Computed values

Crystal & Symmetry & Functional & Result \\
\hline
Fe3Cr2Sb(PO4)6 & P1 & r2SCAN+U & occupation n_5p per Sb atom 1.1; occupied Sb 5p band center relative to the valence band maximum -9.53 eV; occupation n_3p per P atom 1.0; occupied P 3p band center relative to the valence band maximum -7.57 eV; occupation n_2p per O atom 5.0; occupied O 2p band center relative to the valence band maximum -5.39 eV \\
Cu2SnP & Pmmn & r²SCAN & occupation n_3d per Cu atom 9.7; centre of gravity of the occupied Cu 3d states with respect to the Fermi energy -3.69 eV; occupation n_5s per Sn atom 1.7; centre of gravity of the occupied Sn 5s states with respect to the Fermi energy -7.10 eV; occupation n_5p per Sn atom 2.6; centre of gravity of the occupied Sn 5p states with respect to the Fermi energy -3.62 eV \\
rhombohedral Na3TiIr3S8 & #166 & r²SCAN & occupation n_3d per Ti atom 2.5; occupied Ti 3d band center relative to the valence band maximum -3.51 eV; occupation n_5d per Ir atom 7.6; occupied Ir 5d band center relative to the valence band maximum -2.87 eV; occupation n_3p per S atom 4.7; occupied S 3p band center relative to the valence band maximum -3.83 eV \\
Y3Pt2AuZn3 & P-62m & r²SCAN & occupation n_3d per Zn atom 10; centre of gravity of the occupied Zn 3d states with respect to the Fermi energy -7.36 eV \\